{"formula": "La2MgCu4Si3", "sg": "#115", "xc": "r2SCAN", "real relative permittivity (n² − k²) at 633 nm": 2.4, "optical dielectric constant (imaginary part, 633 nm)": 14}
{"formula": "MgGaBi", "sg": "#62", "xc": "r2SCAN+rVV10", "real relative permittivity (n² − k²) at 633 nm": -10, "optical dielectric constant (imaginary part, 633 nm)": 33}
{"formula": "BaYbCdP2", "sg": "#36", "xc": "r2SCAN+rVV10", "real relative permittivity (n² − k²) at 633 nm": 12, "optical dielectric constant (imaginary part, 633 nm)": 3.1}
{"formula": "SrCa8Rh2", "sg": "#12", "xc": "r2SCAN", "real relative permittivity (n² − k²) at 633 nm": -5.3, "optical dielectric constant (imaginary part, 633 nm)": 6.9}